Calculated properties

Formula; Space group; System; Functional; Result
ScIn₄AlN₆; C2; neutral In-site vacancy (site 3 of 4), 36-atom cell; HSE06 hybrid DFT; "theoretical widest gap near the Fermi level 1.085 eV; theoretical gap between filled and empty levels 1.085 eV; net spin moment of the cell 3 μB; largest spin moment on one atom 0.587 μB"
PbBiPO₅; P1̄; Ge substitutional on P, 1 in 6; DFT-LDA; "theoretical widest gap near the Fermi level 2.712 eV; theoretical gap between filled and empty levels 0.126 eV"
In₃Ga₂P₄As; I4̄m2; Se substitutional on As, 1 in 5; HSE06 hybrid DFT; "theoretical widest gap near the Fermi level 1.322 eV; theoretical gap between filled and empty levels 0.000 eV"
K₂Pb₂Ge₂O₇; P3̄; -; HSE06 hybrid DFT; "theoretical widest gap near the Fermi level 4.229 eV; theoretical gap between filled and empty levels 4.229 eV"